Computed values

Q: What does SevenNet-l3i5 (machine-learned potential) give for ordered Hg0.8Zn0.2Se [No. 166]?
A: The E_f is -0.11 eV atom⁻¹.

Task: estimate the MACE-MPA-0 (machine-learned potential) result for Y4AlSb5 [No. 87].
Answer: E_f -0.81 eV atom⁻¹

Task: estimate the MS0 result for CrPt4 [No. 87] (remark: not the ground state; doubtful: it includes the strain energy of another functional's geometry).
Answer: E_f -0.21 eV atom⁻¹

Q: What does r2SCAN meta-GGA give for TiTa2W8 [No. 12]?
A: The E_f is -0.07 eV atom⁻¹.